With HSE06, we obtain for NaCrTiS4 in Cm (pressurized to 2.5 GPa) a lowest zone-center optical phonon frequency (negative if imaginary) of 73.73 cm⁻¹. With r2SCAN, we obtain for K3InBr4 in I4/mmm (+1.2% biaxial strain in the (001) plane) a lowest zone-center optical phonon frequency (negative if imaginary) of -27.02 cm⁻¹, an average high-frequency dielectric constant of 3.146 and a static refractive index n(0) averaged over directions of 1.774. Calculations on AgGaSeTe in Cc with HSE06 yield a lowest zone-center optical phonon frequency (negative if imaginary) of 32.41 cm⁻¹. With PBEsol, we obtain for Ti2InC in R3m a lowest zone-center optical phonon frequency (negative if imaginary) of 93.58 cm⁻¹.